First-principles data

formula  space group  theory  result
Sc4CoRh3  P4/mmm  r2SCAN  nearest neighbours (Sc–Co) 2.73 Å; nearest neighbours (Sc–Rh) 2.77 Å
Fe2MnSc2  Pmmn  r2SCAN  nearest neighbours (Fe–Fe) 2.42 Å; nearest neighbours (Mn–Fe) 2.43 Å; nearest neighbours (Sc–Fe) 2.77 Å